DFT results

DFT (r2SCAN) gives Ni interstitial at a threading edge dislocation in gallium nitride (#186) (Burgers vector 1/3⟨11-20⟩, line along [0001], glide plane (1-100), core structure: 5/7 ring, one defect per 10.4 Å of line) (remark: this method missed its lab check in Si; an electronic state is unsure) a binding energy to the dislocation (positive if they attract, Fermi level 51% of the way up the gap, charge 0 at the core and +1 in the bulk) of 4.20 eV, a binding energy to the dislocation (positive if they attract, charge +1) of 4.14 eV and a binding energy to the dislocation (positive if they attract, charge 0) of 4.48 eV.